Simulation summary

In2Mg2Te5 (C2), (11-1)-oriented surface / r²SCAN+rVV10 (remark: may be polar) / surface energy per unit area: 0.51 J m⁻²
Zn2GeSiAs4 (I-4), (101) surface / r²SCAN+rVV10 / surface energy per unit area: 0.94 J m⁻²
Sc4V23FeGe24 (C2), (001) surface / r2SCAN meta-GGA / surface energy per unit area: 1.81 J m⁻²
HfGe2 (Cmcm), (010) surface / r²SCAN+rVV10 / surface energy per unit area: 1.54 J m⁻²
ThCr2Si2-type SrPd2Sb2 (I4/mmm), (103) surface / r2SCAN meta-GGA / surface energy per unit area: 0.53 J m⁻²
CrSmGeO5 (Pbam), (121)-oriented surface / r²SCAN+U / surface energy per unit area: 1.55 J m⁻²
Ga4GeAs2Te (I-42m), (102)-oriented surface / r²SCAN+rVV10 / surface energy per unit area: 0.79 J m⁻²
Fe2Ti3Si3 (P63/mcm), (11-22)-oriented surface / r2SCAN meta-GGA / surface energy per unit area: 2.14 J m⁻²